DFT results

Formula; Case; Theory; Remark; Result
In-Zn-O in the amorphous phase (In:Zn at. ratio 1:3); "O atom (bonded to 2 In and 1 Zn; 2.57 Å from the defect) at interstitial H (charge -1; as H on metal; nearest metals Zn at 1.7 Å, In at 1.9 Å, Zn at 2.2 Å, In at 2.5 Å and Zn at 2.9 Å)"; r²SCAN; "such values missed their lab check; a learned potential made the glass; usually not the lowest form at this charge"; "nuclear quadrupole coupling constant C_Q of ¹⁷O -3.35 MHz; electric field gradient asymmetry parameter 0.74"
Ga vacancy with added 2 H near the interface of Si3N4 on the polar faces of Al0.25Ga0.75N; 3.2 Å into the Al0.25Ga0.75N from interface 1, the metal face, (0001), of Al0.25Ga0.75N against Si3N4; HISS; "one site in one model; not checked against measurements"; "energy required to remove 2 H as free atoms, with the charge staying at 0 9.73 eV; energy required to remove 2 H as free atoms, with the charge staying at -1 9.81 eV; E_bind (positive = bound) referenced to 2 H atoms in vacuum, E_F = (E_VBM + E_CBM)/2 of Al0.25Ga0.75N 9.81 eV; energy gained on binding 2 isolated hydrogen atoms, Fermi level at the CBM of Al0.25Ga0.75N 5.91 eV"
(100) surface of β-ZrF4; ligand transfer F* + GaCl3 → Cl* + GaFCl2, which hands Cl to a top Zr atom (originally bonded to 6 F), 1.54 nm² cell; rev-vdW-DF2//r2SCAN+rVV10; "r2SCAN+rVV10 missed its lab check on barriers; a higher saddle may lie on the way"; "intrinsic activation energy (relative to the adsorbed reactant) 0.48 eV; energy of the transition state relative to the isolated reactants -0.45 eV; E_TS − E_products(ads) 0.06 eV; overall barrier including desorption (largest rise from any state to a later one) 1.55 eV"
cubic diamond (C); point defect Hg_C, charge +1, spin 3/2, about Td symmetry, nucleus: C with 3 C at 1.49 Å and 1 Hg at 1.94 Å, with the most spin, mean of 4 alike; PBEsol on HSE06 geometries; -; "isotropic ¹³C hyperfine coupling constant 9.84 MHz; dipolar ¹³C hyperfine coupling constant T (A∥ = a_iso + 2T) 14.4 MHz; net spin within the atom's Voronoi cell 0.365 electrons"
In-Ga-O in the amorphous phase (In:Ga at. ratio 3:1); O atom (bonded to 4 Ga at 1.88 to 2.28 Å), defect-free, quenched sample 6; r²SCAN; "such values missed their lab check; a learned potential made the glass"; "nuclear quadrupole coupling constant C_Q of ¹⁷O 1.29 MHz; electric field gradient asymmetry parameter 0.89"
hydrogen-passivated (2×1) reconstruction of the germanium (001) surface, outside the reaction site; reaction Cl* + H* → HCl(g) (recombinative desorption) at neighbouring atoms of two dimers in one row (Ge-Cl and Si-H), 2.56 nm² cell; HSE06-D3(BJ)//r2SCAN+rVV10; "r2SCAN+rVV10 missed its lab check on barriers; no saddle was found"; forward reaction barrier, E_a,fwd 2.67 eV
amorphous indium gallium zinc oxide with an atomic ratio of In:Ga:Zn = 2:3:1; O atom (bonded to 1 In and 2 Ga at 1.84 to 2.11 Å) (the lower in coupling of 2 such), defect-free, quenched sample 6; r²SCAN; "such values missed their lab check; a learned potential made the glass"; "nuclear quadrupole coupling constant C_Q of ¹⁷O 4.22 MHz; electric field gradient asymmetry parameter 0.54"
amorphous indium gallium zinc oxide with an atomic ratio of In:Ga:Zn = 4:1:1; "H atom (of a hydroxyl; nearest O at 0.978 and 2.15 Å; its O has In at 2.15 Å (which has 6 O), In at 2.16 Å (5 O)) at interstitial H (charge -1; as a hydroxyl; nearest metals In at 2.6 Å, In at 2.7 Å, In at 2.8 Å, Zn at 3.2 Å and In at 3.2 Å)"; r²SCAN; "such values missed their lab check, which had only other elements; a learned potential made the glass; it may ionize in a larger cell; metals trap two of the electrons, and in HSE06 such forms are almost never as stable as charge +1"; "²H quadrupole coupling constant C_Q 0.260 MHz; electric field gradient asymmetry parameter 0.04"